Calculated properties

We ran GGA-PBE on NbWCr₂N₂ (100) in P4/nmm (4.5 Å thick) (remark: doubtful) and found that its DOS near E_F (about ±0.2 eV) is 1.081 states/eV per atom.
We ran GGA-PBEsol on the (001) facet of ullmannite (nickel antimony sulfide) (8.8 Å thick) and found that its DOS near E_F (about ±0.2 eV) is 0.444 states/eV per atom.
We ran GGA-PBE on Li₂Au₃Sn in C2/m and found that its DOS near E_F (about ±0.2 eV) is 0.277 states/eV per atom.
We ran GGA-PBE on Ni₃Fe (100) in Pmmn (8.1 Å thick) and found that its DOS near E_F (about ±0.2 eV) is 1.072 states/eV per atom, its spin polarization around the Fermi energy is -69.52 % and its largest on-site spin moment is 2.939 Bohr magnetons.
We ran GGA-PBE on ZrTa₂C₃ (001) in Immm (19.3 Å thick) and found that its DOS near E_F (about ±0.2 eV) is 0.308 states/eV per atom.
When the (11-20) surface of Tl in P63/mmc (10.3 Å film) is calculated with WC (remark: doubtful), the DOS near E_F (about ±0.2 eV) is 0.546 states/eV per atom.
We ran GGA-PBE on the (001) facet of tungsten digermanide (WGe₂) in I4/mmm (16.4 Å thick) and found that its DOS near E_F (about ±0.2 eV) is 0.622 states/eV per atom.
We ran DFT-LDA on a (11-20) film of Y2C (about 7 Å thick, with Lu for the outermost Y) and found that its DOS near E_F (about ±0.2 eV) is 0.855 states/eV per atom.
We ran GGA-PBE on ZrVSi (100) in P4/nmm (3.7 Å thick) and found that its DOS near E_F (about ±0.2 eV) is 1.337 states/eV per atom.
When Hf₃Sb (0001) in P6₃/mmc (7.7 Å thick) is calculated with PBE+rVV10L, the DOS near E_F (about ±0.2 eV) is 1.105 states/eV per atom.
We ran LDA+SOC on rock-salt LaP in Fm-3m (remark: doubtful) and found that its DOS near E_F (about ±0.2 eV) is 0.115 states/eV per atom.
When Ga2AsSb in R3m is calculated with GGA-PBE (remark: doubtful), the DOS near E_F (about ±0.2 eV) is 0.028 states/eV per atom.
We ran GGA-PBEsol on Ta₂W₂CN₃ (11-20) in P3m1 (7.3 Å thick) and found that its DOS near E_F (about ±0.2 eV) is 0.440 states/eV per atom.
We ran rVV10 on fcc copper (001) (16.3 Å thick) and found that its DOS near E_F (about ±0.2 eV) is 0.310 states/eV per atom.
We ran GGA-PBEsol on Y₂PtZn (110) in P4/mmm (7.5 Å thick) and found that its DOS near E_F (about ±0.2 eV) is 0.760 states/eV per atom.
We ran GGA-PBE on bct indium (101) (13.5 Å thick) (remark: doubtful) and found that its DOS near E_F (about ±0.2 eV) is 0.459 states/eV per atom.
When WTiO₄ (100) in Pmma (5.9 Å thick) is calculated with WC, the DOS near E_F (about ±0.2 eV) is 0.187 states/eV per atom.
We ran r²SCAN on the (11-20) surface of NiAgAl2 in R3m (7.1 Å film) (remark: doubtful) and found that its DOS near E_F (about ±0.2 eV) is 0.670 states/eV per atom.
When ordered Zr₀.₅Ti₀.₅N (110) in P4/mmm (6.7 Å thick) is calculated with GGA-PBE, the DOS near E_F (about ±0.2 eV) is 0.442 states/eV per atom.
When the (100) surface of FeNi4 in C2/m (10.8 Å film) is calculated with optB88-vdW, the DOS near E_F (about ±0.2 eV) is 1.337 states/eV per atom, the spin polarization around the Fermi energy is -75.34 % and the largest on-site spin moment is 2.841 Bohr magnetons.
We ran GGA-PBE on full-Heusler VMn₂Si (110) (7.9 Å thick) (remark: doubtful) and found that its DOS near E_F (about ±0.2 eV) is 0.654 states/eV per atom, its spin polarization around the Fermi energy is -30.18 % and its largest on-site spin moment is 2.007 Bohr magnetons.
When the (101) facet of dicobalt boride (Co₂B) in I4/mcm (7.9 Å thick) is calculated with GGA-PBE, the DOS near E_F (about ±0.2 eV) is 1.183 states/eV per atom, the spin polarization around the Fermi energy is -57.84 % and the largest on-site spin moment is 1.318 Bohr magnetons.
We ran r2SCAN+rVV10+SOC on a sheet of B2CTe in R3m (4 layers) and found that its DOS near E_F (about ±0.2 eV) is 0.225 states/eV per atom.
We ran PBE+D3(BJ) on a two-dimensional structure of HfZrNbTe₆ in Cm (1L) and found that its DOS near E_F (about ±0.2 eV) is 0.527 states/eV per atom.